Calculated properties

Crystal & Case & Theory & Remark & Energy of adsorption (negative = exothermic) [eV] & ΔE$_{ads}$ relative to the clean surface (positive = weaker adsorption) [eV] \\
\hline
N$_{2}$ on PF$_{3}$-precovered Ru(0001) (2.9 PF$_{3}$/nm²) & 1.02 nm² of surface per periodic cell & rev-vdW-DF2 & this method missed its lab check on clean surfaces & -0.77 & -0.03 \\